r²SCAN+rVV10 run on SnSeS [P63mc] finished: average atomic basin volume of tin from Bader analysis = 15.6 Å³, average atomic basin volume of selenium from Bader analysis = 30.3 Å³, average atomic basin volume of sulfur from Bader analysis = 28.0 Å³